RPBE run on Mo diffusion along the Σ5 (001) twist grain boundary in fcc Rh (remark: the same calculation in r2SCAN missed its lab check) finished: energy of the substitutional Mo above the most stable state of Mo there = 0.00 eV, energy of the pair of substitutional Mo and a vacancy on Rh sites above the most stable state of Mo there = 1.22 eV, energy of the Mo interstitial or interstitialcy above the most stable state of Mo there = 1.59 eV
r²SCAN run on Mo diffusion along the Σ3 (112)[1-10] symmetric tilt grain boundary in bcc W (remark: this method missed its lab check) finished: energy of the substitutional Mo above the most stable state of Mo there = 0.00 eV, energy of the pair of substitutional Mo and a vacancy on W sites above the most stable state of Mo there = 3.08 eV
RPBE run on Mo diffusion along the coincidence interface of Rh(111) with Al-terminated α-Al₂O₃(0001), domain-matched at 3:1 surface unit cells, 30° twist, Al₂O₃ carrying strains of -2.2% and -2.2% (remark: the same calculation in r2SCAN missed its lab check; an idealized interface; the cell's two interfaces act on each other across the thin layer) finished: energy of the substitutional Mo above the most stable state of Mo there = 0.00 eV, energy of the pair of substitutional Mo and a vacancy on Rh sites above the most stable state of Mo there = 0.68 eV